Calculated properties

collision-limit rate theory on PBE0-D3(BJ)//ωB97X-D3(BJ) gives the bimolecular gas-phase exchange Sc(CH3)2Br + Al(CH3)3 → Sc(CH3)3 + Al(CH3)2Br (remark: not checked against measurements; no saddle was found, and the real rate may be far lower; the pair may be trapped as a complex) a log10 rate constant (upper bound, cm3 molecule-1 s-1, 100 °C, high-P limit) of -18.5, a log10 rate constant (upper bound, cm3 molecule-1 s-1, 200 °C, high-P limit) of -16.4, a log10 rate constant (upper bound, cm3 molecule-1 s-1, 300 °C, high-P limit) of -15.0 and a log10 rate constant (upper bound, cm3 molecule-1 s-1, 400 °C, high-P limit) of -14.0.
LAK on r²SCAN geometries gives an O atom (neighbours Zn at 1.87 Å (which has 4 O), Zn at 2.05 Å (4 O), In at 2.12 Å (6 O), In at 2.13 Å (6 O); 3.88 Å from the defect) at an O vacancy holding one H (charge +1; as H on metal; the missing O was bonded to 5 Zn; nearest metals Zn at 1.9 Å, Zn at 2.0 Å, Zn at 2.1 Å, Zn at 2.4 Å and Zn at 2.5 Å) in amorphous In-Zn-O with In:Zn = 1:2 (remark: such values missed their lab check; a learned potential made the glass) a C_Q(¹⁷O) of -1.18 MHz and an asymmetry parameter of the nuclear quadrupole interaction of 0.45.
TASK gives V_O near the Al2O3/Ge(001) interface (interface 2: lower (001) Ge face in contact with Al2O3, site 0.6 Å inside a-Al2O3, coordinated by 1 Al + 2 Ge) (remark: one site in one model; includes a wider rearrangement of the stack; not converged with the cell's size; the same calculation in HSE06 missed its lab check) a U_eff (q = -1) of -1.49 eV.
GGA-PBEsol predicts that the band of the symmetric N-C stretch of CH3 bonded to N (3 modes per cell) at the reacting site after the step O-H* + Hf(NMe2)4 → O-Hf(NMe2)3* + HNMe2 on hydroxylated MgO(111), with 13.1 bridging OH per nm² (0.9 nm² cell) (remark: the product may have lower forms) has a bond length averaged over the stretching bonds of 1.445 angstrom.
transition-state theory on rev-vdW-DF2//r²SCAN+rVV10 gives the reaction O-H* + TiI4 → O-TiI3* + HI (first ligand exchange) on (-111) surface of monoclinic HfO2, hydroxylated with 2.3 terminal and 2.3 bridging OH per nm² (periodic cell with a 1.31 nm² cross section) (remark: r2SCAN+rVV10 missed its lab check on barriers; a lower path may exist) a log k (k in s⁻¹) for crossing the barrier from an intermediate, 100 °C of 3.1, a log k (k in s⁻¹) for crossing the barrier from an intermediate, 200 °C of 5.2, a log k (k in s⁻¹) for crossing the barrier from an intermediate, 300 °C of 6.6 and a log k (k in s⁻¹) for crossing the barrier from an intermediate, 400 °C of 7.5.
r2SCAN meta-GGA predicts that a Ga atom (bonded to 5 O; 3.90 Å from the defect) at an O vacancy with one H 2.2 Å away (charge -1; as H on metal; the missing O was bonded to 3 Ga; the metals nearest to the vacant site are Ga at 1.5 Å, Ga at 1.6 Å, Ga at 2.2 Å, In at 3.2 Å and Ga at 3.4 Å) in amorphous In-Ga-O with In:Ga = 1:5 (remark: not checked against measurements; a learned potential made the glass; metals trap two of the electrons, and in HSE06 such forms are almost never as stable as charge +1; without the cell's charged background, about 0.2 eV higher per unit of positive charge; with the core hole its sign may differ) has a Ga 1s binding energy shift in the initial-state approximation, relative to the Ga mean in the pristine film of 0.34 eV and an initial-state contribution to the Ga 1s binding energy shift, referenced to the same atom with no defect present of -0.01 eV.
HSE06-D3(BJ)//r²SCAN+rVV10 gives the etch step (*N)2(*NH)SiF + H2O(g) → (*N)(*NH)SiF(OH) + *NH (H2O breaking the Si-N back bond (to *N)) on a-Si3N4 slab carrying 4.3 F and 4.3 NH per nm² of surface (reacting Si: initial d(Si-F) = 1.59 Å, d(Si-N) = 1.69, 1.80, 1.84 Å, 1.84 Å bond broken, 1.16 nm² supercell) (remark: not checked against measurements; its edge-sharing tetrahedra may be unusually reactive; one patch of a glass that a learned potential made; one site of one small amorphous model; the surface is metastable, as it has a lower form) an E_rxn (product minus isolated reactants) of -1.97 eV.
rev-vdW-DF2 gives Ir(MeCp)(cod) adsorbed on Ir(211) precovered with 1.1 (MeCp) per nm² (1.82 nm² cell, cod: 1,5-cyclooctadiene) (remark: this method missed its lab check on clean surfaces; an adsorbate's ring lies on the surface, and has nearly left its metal) an energy of adsorption (negative = exothermic) of -3.66 eV.
PBEsol (partly with r²SCAN force constants) + T-matrix and Boltzmann transport predicts that Co on C's site in C (Fd-3m) (charge -2, 3 unpaired electrons, no free-carrier scattering, 1e20 defects/cm³) (remark: the same calculation in r2SCAN missed its lab check on dopants that give free carriers; leaves out scattering by the defect's spin or reorientation; from a small supercell, whose images affect the defect strongly) has a thermal conductivity (lattice part, 200 K) of 990 W/m·K, a thermal conductivity (lattice part, 400 K) of 493 W/m·K and a thermal conductivity (lattice part, 600 K) of 416 W/m·K.
r²SCAN+rVV10 gives a surface In atom (bonded to 5 O, and to I of the adsorbate; 1.0 Å below the adsorbate-free surface's top heavy atom) beside reacted SiH2I2 (split into H2ISi (on O) and I (on In)) on clean (111) facet of bixbyite-structured In2O3 (areal coverage of 0.56 per square nanometer) (remark: other products may be lower) a minimum bond distance r_min(In–O) of 2.12 angstrom, a d_max(In–O) of 2.30 angstrom and an In–I bond length to the adsorbate of 3.04 angstrom.
PBEsol on HSE06 geometries gives Zn on Ga's site next to interstitial F in wurtzite GaN (P63mc) (charge -1, spin 1/2, about Cs symmetry, nucleus: Ga with 4 N at 1.94 to 1.96 Å, 1.94 Å from the atom with the most spin, mean of 2 alike) (remark: the isotropic part lacks core polarization) an isotropic hyperfine parameter a(⁶⁹Ga) of -67.7 MHz and a ⁶⁹Ga anisotropic hyperfine parameter b (A∥ = a + 2b) of -1.42 MHz.
ωB97M-V/C-PCM//B3LYP-D4 predicts that the Si(OSiH3)(SiH3)2-H cluster (model of silicon's native oxide) with its Si-H bond oxidized by H2O2 and HF in aqueous solution (3 additional explicit water molecules, 1 M preassociated etchant, stepwise oxidation) (remark: this method missed its lab check) has a free energy of the pre-reaction complex with respect to the isolated reactants at 25 °C of 31.1 kJ mol⁻¹, a G(TS1) − ΣG(isolated reactants) at 25 °C (Si–O bond formation and 3 H transfers) of 91.1 kJ mol⁻¹, a free energy ΔG of the reaction intermediate referenced to infinitely separated reactants (adduct, 25 °C) of 86.5 kJ mol⁻¹, a ΔG‡ of TS2 for H transfer with O–H formation, Si–H cleavage and O–O cleavage at 25 °C, measured from the separated reactants of 122.5 kJ mol⁻¹ and a ΔG of the product complex vs. separated reactants (25 °C) of -415.6 kJ mol⁻¹.
r2SCAN meta-GGA gives the oxygen-silicon pair (O_i–Si_C) in 4H-carborundum (4H phase, q = 0, C lattice site with 4 C–Si distances of 1.89 Å) (remark: such values missed their lab check) an initial-state ΔEB(C 1s), defective minus perfect crystal, for a single atom 3.5 Å from the defect centre (lower signed value of 2 site types there) of 0.02 eV and an initial-state C 1s core-level shift (CLS, binding-energy scale) from pristine bulk for one atom in the shell 3.5 Å from the defect center, higher in value of the shell's 2 site classes of 0.20 eV.
BEEF-vdW on rev-vdW-DF2 geometries predicts that an ordered monolayer of C6H6O (R-OH → RO* + ½ H2, R = phenyl) on bare (111)-oriented rhodium surface (grafting density 4.02 molecules/nm², 2 per simulation cell) (remark: not checked against measurements) has a surface work function prior to functionalisation of 5.36 eV.
GGA-PBEsol predicts that the band of the bend of SiH bonded to three Si (the higher in wavenumber of 2 such; 2 modes per cell) at the reacting site after the step Ge2H6(g) → GeH3* + GeH3* (at two bonded surface atoms (bare Ge and bare Ge)) on Si(110) with adsorbed H covering the rest of the surface (lateral cell size 1.3 nm²) (remark: the product may have lower forms) has a harmonic band position averaged over modes with intensities as weights of 606 cm^-1.
r²SCAN+rVV10 gives hydroxylated α-Al2O3(1-102), with 4.1 terminal OH and 4.1 bridging OH per nm², after adsorbing 1.6 HCl per nm² (lateral cell area of 1.22 nm²) (remark: from a provisional projection; the starting surface has a lower form) a mean H-O ICOHP for added H bonded to 1 O of -8.51 eV and an ICOBI-derived mean bond order of H–O bonds formed by added H having 1 O in the first coordination shell of 0.65.
HSE06 hybrid DFT gives oxygen interstitial close to the SiO2/Si3N4 interface (1.4 Å into amorphous Si3N4 from interface 2, bonded to 2 Si at charge +2 and to 2 Si at charge -2, EF at the VBM of amorphous Si3N4, O2 molecule reference) (remark: one site in one model; includes a wider rearrangement of the stack; its depth differs with its charge; not checked against measurements) a defect formation energy in charge state +1 of -0.89 eV.
optB88-vdW on rev-vdW-DF2 geometries gives an ordered monolayer of the thiol C10H5F17S (R-SH → RS* + ½ H2, R = 1H,1H,2H,2H-perfluorodecyl) on bare (111)-oriented palladium surface (grafting density 2.54 molecules/nm², 1 per simulation cell) (remark: this kind of calculation missed its lab check; r2SCAN+rVV10's magnetism here may be an artefact; such changes were mostly too negative; noisy by about 0.05 eV) a work function difference (coated minus uncoated) of -0.28 eV.
r²SCAN+rVV10//rev-vdW-DF2 predicts that the SiH3SiH2/NiSi(111) adsorption system (Ni/Si-terminated, 7.8 Ni/nm² preadsorbed) (simulation cell of 1.16 nm² in the surface plane) (remark: the same calculation in rev-vdW-DF2 missed its lab check on clean surfaces; an adsorbate has partly split; an adsorbed state may be short-lived) has a formation energy ΔEf with respect to gaseous SiH4 and H2 of -3.21 eV and a weakening of adsorption relative to the clean surface (positive if weaker) of -2.14 eV.
r²SCAN+rVV10 gives a free-standing GeO2(101) thin film (rutile, P42/mnm, 6 cation layers) (2×1 lateral supercell (A = 46 Å²), top and bottom surfaces each carrying 2 HF) (remark: not checked against measurements) a distance between cation planes 1 and 2, counting inward from the surface (average of top and bottom faces) of 2.386 angstrom, a distance between cation planes 2 and 3, counting inward from the surface (average of top and bottom faces) of 2.415 angstrom and a distance between cation planes 3 and 4, counting inward from the surface (average of top and bottom faces) of 2.403 angstrom.
HSE06 hybrid DFT predicts that an N dangling bond plus added H (two Si back-bonds) near the Si3N4/Al0.25Ga0.75N polar-face interfaces (interface 2, Al0.25Ga0.75N (000-1) (N face)/amorphous Si3N4, d = 4.6 Å into the Si3N4) (remark: one site in one model; a lower structure may be missing; the defect moves or rebonds away from this site; not checked against measurements) has an Eb (>0 bound) vs. interstitial H at 5.7 Å in a-Si3N4, EF = E_CBM(Al0.25Ga0.75N) of -0.38 eV.
r²SCAN+rVV10//rev-vdW-DF2 gives F loss from SiFI2* to give SiI2* and F* on the Si-terminated (210) facet of HfSi (axis convention b < c < a) (remark: the same calculation in rev-vdW-DF2 missed its lab check) a transition-state energy relative to the adsorbed reactant of 0.76 eV.
RPBE on r²SCAN geometries predicts that chromium at the titanium position (CrTi) in Ti2AlC (P63/mmc) has a μ(Cr) of 0.47 μB.
r²SCAN+rVV10 gives initially bare monoclinic WO3(001), after replacing 1.8 O per nm² by 2 Cl each (1.08 nm² cell) (remark: from a provisional projection) a back-bond strength as mean ICOHP before modification, W–O bonds that stay intact at surface W bonding to 1 added Cl of -6.62 eV and an ICOHP_avg,after of retained W–O back bonds for surface W coordinated by 1 added Cl of -6.81 eV.
ωB97X-D3(BJ) gives the saddle point for the gas-phase SnH3(CH3) + SiH4 → SnH4 + SiH3CH3 ligand-exchange reaction (on the singlet potential energy surface) an imag. freq. (abs. value) of 576 cm^-1, a bond length d_Sn–Si of the additional bond between the two reacting species of 2.84 angstrom, a Mayer bond order for the additional inter-reactant Sn-Si bond of 0.30 and a Σq_Hirshfeld (atoms of reactant 1) of 0.16 e.
r²SCAN+rVV10 gives a surface O atom (bonded to 2 Ga, and to Al of the adsorbate; 0.4 Å above the adsorbate-free surface's top heavy atom) beside reacted AlEt3 (split into C4H10Al (on Ga and O) and C2H5 (on Ga)) on bare β-Ga2O3(010) (coverage 0.73 per nm²) (remark: the surface is metastable, as it has a lower form; other products may be lower) a minimum bond distance r_min(O–Ga) of 1.89 angstrom, a d_max(O–Ga) of 1.91 angstrom and an O–Al bond length to the adsorbate of 1.82 angstrom.
transition-state theory on PBEsol gives isolated Pt(ads) at step B (triangular microfacet) of Zr(0001) (remark: the same calculation in r2SCAN+rVV10 missed its lab check on barriers; the prefactor is assumed, and may be tenfold off) a frequency per pathway of exchange descent at the step edge at 25 °C of 4.1e+06 s⁻¹, a frequency per pathway of exchange descent at the step edge at 100 °C of 5.9e+07 s⁻¹, a frequency per pathway of exchange descent at the step edge at 250 °C of 1.2e+09 s⁻¹ and a frequency per pathway of exchange descent at the step edge at 400 °C of 6.7e+09 s⁻¹.
HSE06 hybrid DFT gives the sodium-silver pair (NaZn–AgZn) in ZnO (zinc monoxide) (charge 0, spin 1, about Cs symmetry, nucleus: Zn with 4 O at 1.95 to 2.01 Å, 3.25 Å from the atom with the most spin, mean of 2 alike) (remark: the isotropic part lacks core polarization) an isotropic hyperfine coupling constant of ⁶⁷Zn of -5.84 MHz and a ⁶⁷Zn anisotropic hyperfine constant b (A∥ = a + 2b) of -0.67 MHz.
CCSD(T)//ωB97X-D3(BJ) predicts that gaseous Se(CF3)2 (name: bis(trifluoromethyl)selenium) (remark: not checked against measurements) has an IE_ad of 10.19 eV, an electron affinity E(optimized neutral) − E(optimized anion) of 0.76 eV and a vertical detachment energy (VDE) of the anion of 2.55 eV.
r2SCAN meta-GGA predicts that Mg diffusion along the coincident-site Mo(110)/TiN(111) heterointerface (Ti-terminated TiN) (14:13 coincidence cell, rotation angle 0.8°, TiN strained by 0.2% and -2.7%) (remark: this method missed its lab check; an idealized interface) has a segregation energy relative to the most stable site in bulk Mo (negative = favourable) of -0.04 eV.
RPBE//rev-vdW-DF2 predicts that the reaction Ti(CH3)2Cp2* → Ti(CH2)(CH3)Cp2* + H* on Si-terminated C54-TiSi2(111) precovered with 8.8 Cl per nm² (simulation cell of 1.82 nm² in the surface plane) (remark: the barrier may be far too high, as the path may not begin at the reactant's lowest pose; the surface itself rearranges; counts from the reactant's rearranged layer; the top may be too high, as its layer is in a higher form than the reactant's; may include a further rebuilding of the surface; only an estimate, as no saddle converged; it binds differently on the clean surface) has a coverage-induced shift of the transition-state energy from its clean-surface value, both relative to the gas phase of 2.75 eV.
HSE06 hybrid DFT predicts that a Si dangling bond (backed by two Si and one O) with added O near the interface of HfO2/SiO2 on Si(001) (0.6 Å into the Si from interface 1, the upper (001) face of Si against SiO2) (remark: one site in one model) has a net spin magnetic moment in charge state 0 of 1 μB, a nearest-neighbor distance of the O atom, to Si, charge state 0 of 1.547 angstrom, an intrinsic atomic orbital (IAO) partial charge of O in charge state 0 of -0.88 e and a maximum Hirshfeld spin moment on a single atom (O), charge state 0 of 0.21 μB.